Calculated properties

Within r²SCAN, Ag5F7 (silver fluoride) in P-1, no. 2 is found to have an elastic stiffness C24 of -3.5 GPa, an elastic stiffness C25 of 5.5 GPa, an elastic stiffness C26 of -15.8 GPa, an elastic stiffness C34 of 1.3 GPa, an elastic stiffness C35 of 5.5 GPa and an elastic stiffness C36 of -6.4 GPa. CaTi4O9 in P4/n was studied in r²SCAN, where its elastic stiffness C11 equals 190 GPa, its elastic stiffness C12 equals 4.7 GPa, its elastic stiffness C13 equals 8.3 GPa, its elastic stiffness C33 equals 39.8 GPa, its elastic stiffness C44 equals 28.7 GPa and its elastic stiffness C66 equals 79.2 GPa. Within r²SCAN, the Co-Ni compound Co3Ni7 in Amm2, no. 38 is found to have an elastic stiffness C44 of 161 GPa, an elastic stiffness C55 of 158 GPa and an elastic stiffness C66 of 138 GPa. thortveitite-type Sc2Ge2O7 in C2/m was studied in r²SCAN, where its elastic stiffness C11 equals 247 GPa, its elastic stiffness C12 equals 118 GPa, its elastic stiffness C13 equals 121 GPa, its elastic stiffness C22 equals 201 GPa, its elastic stiffness C23 equals 124 GPa and its elastic stiffness C33 equals 242 GPa. Cs4GeSiS6 in Cm was studied in r2SCAN+rVV10, where its elastic stiffness C11 equals 33.8 GPa, its elastic stiffness C12 equals 6.4 GPa, its elastic stiffness C13 equals 14.1 GPa, its elastic stiffness C22 equals 41.0 GPa, its elastic stiffness C23 equals 8.6 GPa and its elastic stiffness C33 equals 41.1 GPa. C13H9BCl3N in P-1, no. 2 was studied in r2SCAN+rVV10, where its elastic stiffness C45 equals 1.5 GPa, its elastic stiffness C46 equals -1.9 GPa and its elastic stiffness C56 equals 0.0 GPa. Within r2SCAN+U, Ca2V3O8 in C2/m is found to have an elastic stiffness C44 of 79.1 GPa, an elastic stiffness C55 of 68.9 GPa, an elastic stiffness C66 of 35.5 GPa, an elastic stiffness C15 of 5.0 GPa, an elastic stiffness C25 of 0.8 GPa and an elastic stiffness C35 of -16.8 GPa. SrGeO3 in P-1 was studied in r²SCAN, where its elastic stiffness C11 equals 135 GPa, its elastic stiffness C12 equals 39.8 GPa, its elastic stiffness C13 equals 51.9 GPa, its elastic stiffness C22 equals 138 GPa, its elastic stiffness C23 equals 49.9 GPa and its elastic stiffness C33 equals 101 GPa. Within r2SCAN+U+rVV10, nickel trifluoride in C2/m, no. 12 is found to have an elastic stiffness C44 of 7.5 GPa, an elastic stiffness C55 of 13.1 GPa, an elastic stiffness C66 of 32.3 GPa, an elastic stiffness C15 of 1.0 GPa, an elastic stiffness C25 of 0.4 GPa and an elastic stiffness C35 of 0.9 GPa. Within r²SCAN, NaCuHfSe3 in Pnma is found to have an elastic stiffness C11 of 44.9 GPa, an elastic stiffness C12 of 15.7 GPa, an elastic stiffness C13 of 17.8 GPa, an elastic stiffness C22 of 118 GPa, an elastic stiffness C23 of 26.0 GPa and an elastic stiffness C33 of 103 GPa. Within r²SCAN, the Zr-Pd compound ZrPd5 in C2/m, no. 12 is found to have an elastic stiffness C11 of 262 GPa, an elastic stiffness C12 of 159 GPa, an elastic stiffness C13 of 119 GPa, an elastic stiffness C22 of 241 GPa, an elastic stiffness C23 of 153 GPa and an elastic stiffness C33 of 269 GPa. Within r²SCAN, La3Ni2Ge7 (lanthanum nickel germanide) in Cmmm, no. 65 is found to have an elastic stiffness C44 of 43.5 GPa, an elastic stiffness C55 of 63.4 GPa and an elastic stiffness C66 of 52.8 GPa. Ba3MgPt2O9 (barium magnesium platinum oxide) in P-3m1, no. 164 was studied in r²SCAN, where its elastic stiffness C11 equals 249 GPa, its elastic stiffness C12 equals 93.6 GPa, its elastic stiffness C13 equals 86.0 GPa, its elastic stiffness C33 equals 256 GPa, its elastic stiffness C44 equals 68.7 GPa and its elastic stiffness C14 equals 11.0 GPa. Within r2SCAN+rVV10, C4H4CuN4O6 in Pmna, no. 53 is found to have an elastic stiffness C11 of 135 GPa, an elastic stiffness C12 of 7.3 GPa, an elastic stiffness C13 of 4.6 GPa, an elastic stiffness C22 of 34.5 GPa, an elastic stiffness C23 of 22.9 GPa and an elastic stiffness C33 of 44.9 GPa. Within r²SCAN, K2NiF4-type rubidium tetrafluorozincate is found to have an elastic stiffness C11 of 81.3 GPa, an elastic stiffness C12 of 28.9 GPa, an elastic stiffness C13 of 29.2 GPa, an elastic stiffness C33 of 80.0 GPa, an elastic stiffness C44 of 12.2 GPa and an elastic stiffness C66 of 29.7 GPa. the Sc-Hf-Co compound Sc3Hf2Co2 in C2/m, no. 12 was studied in r²SCAN, where its elastic stiffness C46 equals 3.6 GPa.